Calculated properties

Within r2SCAN+SOC, the (110) surface of Ti3MoSi4 (Cmc21) (11.7 Å film) (remark: doubtful: it includes the strain energy of another functional's geometry) is found to have an E_surf of 2.1 J m-2.
Within HSE06, the (001) surface of AsPtSb (P21/c) (slab thickness = 6.3 Å) (remark: doubtful: it includes the strain energy of another functional's geometry) is found to have an E_surf of 0.9 J m-2.
Within rev-vdW-DF2, the (110) surface of Hf5Te4 (I4/m) (slab thickness = 22.5 Å) (remark: doubtful: it includes the strain energy of another functional's geometry) is found to have an E_surf of 0.7 J m-2.
The (10-11) surface of hexagonal La2O3 (P-3m1) (8.9 Å film) was studied in SevenNet-0 (machine-learned potential), where its E_surf equals 0.8 J m-2.